Calculated properties

We ran r2SCAN+rVV10 on KAlAs2 [P42/mnm] and found that its theoretical VBM–CBM gap is 1.14 eV. We ran HSE06 on NaAuSe [Cmme] and found that its theoretical VBM–CBM gap is 2.78 eV.